Simulation summary

| Compound | Space group | Method | Remark | Result |
|---|---|---|---|---|
| monoclinic InVO$_3$ | No. 5 | r²SCAN+U | - | energy above the lowest-energy combination of other phases 29 meV per atom |
| tetragonal AuInSe$_2$ | No. 84 | r2SCAN | with spin-orbit coupling | energy above the lowest-energy combination of other phases 33 meV per atom |
| FeMnBO₄ | Pnma, orthorhombic | r²SCAN+U | - | energy above the lowest-energy combination of other phases 40 meV per atom |
| CuGa2Si2 | P-3m1 | r2SCAN | - | energy above the lowest-energy combination of other phases 29 meV per atom; total DOS at the Fermi energy 0.19 per eV per atom |